First-principles data

Compound  Space group  Theory  Remark  Formation energy [eV per atom]
Bi2 S1 Sb2 Te5  P2/m  mBEEF  doubtful: it includes the strain energy of another functional's geometry  -0.2
Mg6Pt2Ag  P-3m1  r2SCAN+SOC  doubtful: it includes the strain energy of another functional's geometry  -0.5
Al3 Fe2 Mn1  P4/mmm  DFT (r2SCAN)  doubtful: it relaxed to a cell whose proportions differ from the given one's by over 8%  -0.2
Ba4 Mg5 Y1  P4/mmm  DFT (r2SCAN)  -  0.0
HfNbTi3C5  I4mm  mBEEF  doubtful: it includes the strain energy of another functional's geometry  -0.9
Cr4 Fe5  I4/mmm  mBEEF  doubtful: it includes the strain energy of another functional's geometry  0.2
Nd1 S6 Y3  P2_1/m  DFT (r2SCAN)  doubtful: it includes the strain energy of another functional's geometry  -2.4
Cd5 S8 Sn3  Pmm2  DFT (r2SCAN)  -  -0.6